cubic ZrCoF6 [Fm-3m, #225] | r2SCAN | unit-cell edge length a: 8.050 Å; vs observed: a = 8.021 Å (ordered ReO3 type, cubic, 298 K)
rock-salt TiN, C_N, substituted fraction x = 1/16 | PBEsol | unit-cell edge length a: 4.209 Å | mean distance between the dopant and its 6 nearest neighbours: 2.091 Å | ΔV_atom/V_atom: 0.368 %
orthorhombic perovskite AlScO3, Hf_Sc, substituted fraction x = 1/8 | PBEsol | unit-cell edge length a: 5.265 Å | lattice constant b: 7.169 Å | unit-cell edge length c: 4.939 Å | mean distance between the dopant and its 8 nearest neighbours: 2.226 Å | ΔV_atom/V_atom: 0.474 %
SnSiO4 [P-421m] | PBEsol | unit-cell edge length a: 4.473 Å | unit-cell edge length c: 5.931 Å | mass per unit volume: 5.901 g/cm³ | mean nearest-neighbour distance: 1.833 Å | closest atom–atom distance: 1.794 Å
TiLa2PbO6 [R-3, #148], Bi_Ti, substituted fraction x = 1/4 | PBE | unit-cell edge length a: 6.183 Å | unit-cell edge length c: 14.59 Å | mean distance between the dopant and its 6 nearest neighbours: 2.237 Å | ΔV_atom/V_atom: 4.603 %
GeSi2 [Cm, #8], Mg_Si (site 3 of 8), Mg doping level: 6.25% | PBE | unit-cell edge length a: 20.56 Å | lattice constant b: 3.917 Å | unit-cell edge length c: 6.548 Å | mean distance between the dopant and its 4 nearest neighbours: 2.599 Å | ΔV_atom/V_atom: 2.139 %
ordered Ge0.5Si0.5S2 [I-4, #82] | PBE | unit-cell edge length a: 5.725 Å | unit-cell edge length c: 8.903 Å
chalcopyrite SnMgAs2 | PBE | unit-cell edge length a: 6.152 Å | unit-cell edge length c: 12.08 Å